When a (001)-oriented calcium magnesium silicide surface (Pnma) (8.2 Å thick film) is calculated with DFT-PBEsol, the average nearest-neighbor distance is 2.751 Å, the vertical distance between the film's topmost and bottommost nuclei is 6.957 Å and the min. internuclear distance is 2.653 Å.
When the (100) surface of TiCrO4 (Cmmm) (12.7 Å film) is calculated with DFT-PBEsol, the average nearest-neighbor distance is 1.832 Å, the vertical distance between the film's topmost and bottommost nuclei is 12.28 Å and the min. internuclear distance is 1.746 Å.